First-principles data

At the detailed balance with unit sticking on optB88-vdW//rev-vdW-DF2 level, adsorbed cyclo[C(CHCH$_{3}$)CHCHCHCH] on the Si-terminated IrSi(011) surface (axes b < a < c) (remark: the same calculation in rev-vdW-DF2 missed its lab check on binding energies) shows a log10 of the desorption rate constant in s⁻¹ (200 °C) of -3.3, a log10 of the desorption rate constant in s⁻¹ (300 °C) of 0.7 and a log10 of the desorption rate constant in s⁻¹ (400 °C) of 3.4.
According to detailed balance with unit sticking on optB88-vdW//rev-vdW-DF2, C$_{6}$H$_{6}$(ads) on Si-terminated TiSi$_{2}$(111), C54 phase (remark: the same calculation in rev-vdW-DF2 missed its lab check on binding energies) has a log10 of the desorption rate constant in s⁻¹ (200 °C) of 9.6, a log10 of the desorption rate constant in s⁻¹ (300 °C) of 10.5 and a log10 of the desorption rate constant in s⁻¹ (400 °C) of 11.1.
According to detailed balance with unit sticking on optB88-vdW//rev-vdW-DF2, TiF$_{4}$ on the mixed silicon/titanium-terminated Ti$_{5}$Si$_{3}$ (0001) surface (remark: the same calculation in rev-vdW-DF2 missed its lab check on binding energies; the program warned about an electronic state) has a log10 of the desorption rate constant in s⁻¹ (200 °C) of -9.3, a log10 of the desorption rate constant in s⁻¹ (300 °C) of -4.8 and a log10 of the desorption rate constant in s⁻¹ (400 °C) of -1.6.
According to detailed balance with unit sticking on r2SCAN+rVV10//rev-vdW-DF2, SiH$_{2}$Cl$_{2}$ adsorbed on the Mo (110) facet (remark: the same calculation in rev-vdW-DF2 missed its lab check on binding energies; some starts fell apart, so it may be short-lived) has a log10 of the desorption rate constant in s⁻¹ (200 °C) of -13.8, a log10 of the desorption rate constant in s⁻¹ (300 °C) of -8.5 and a log10 of the desorption rate constant in s⁻¹ (400 °C) of -4.8.